DFT results

crystal	system	theory	remark	shortest edge of the pseudocubic cell [Å]	middle edge of the pseudocubic cell [Å]	longest edge of the pseudocubic cell [Å]
m-phase Hf0.5Zr0.5O2 (P21/c) with a titanium content of 6.25% of all cations	clamped to the polar phase's (001) plane at 0% biaxial strain, in its own lowest orientation, one quasi-random Hf15Zr15Ti2O64 cell	r²SCAN+rVV10	not checked against measurements	5.019	5.242	5.243
P42/nmc-phase Hf0.5Zr0.5O2 whose cation sites are 6.25% Lu and whose O sites are 1.56% vacant, the vacancies compensating the dopant	clamped to the polar phase's (001) plane at -2% biaxial strain, in its own lowest orientation, one quasi-random Hf15Zr15Lu2O63 cell	r²SCAN+rVV10	not checked against measurements	4.950	5.117	5.150
Ga/Ta co-substituted Hf0.5Zr0.5O2 (monoclinic, P21/c) with cation fractions of 3.12% and 3.12%, respectively	stress-free, one quasi-random Hf15Zr15GaTaO64 cell	r²SCAN	not checked against measurements	5.122	5.181	5.314
HfO2 in the antipolar orthorhombic phase, space group Pbca (No. 61)	clamped to the polar phase's (001) plane at -1% biaxial strain, in its own lowest orientation	LDA	not checked against measurements	4.928	5.026	5.131